| compound | case | method | remark | Bader charge of O (with the core hole, counting its charge) [e] |
|---|---|---|---|---|
| bare monoclinic HfO2(001) | surface O atom (bonded to Hf, and to O of the adsorbate; 0.1 Å below the adsorbate-free surface's top heavy atom) beside intact adsorbed RuO4, coverage 0.95 per nm² | r2SCAN on r2SCAN+rVV10 geometries | the surface is metastable, as it has a lower form; a bond of the surface opens; less sure, as electrons probably drifted into a level that the hole pulls down | -0.35 |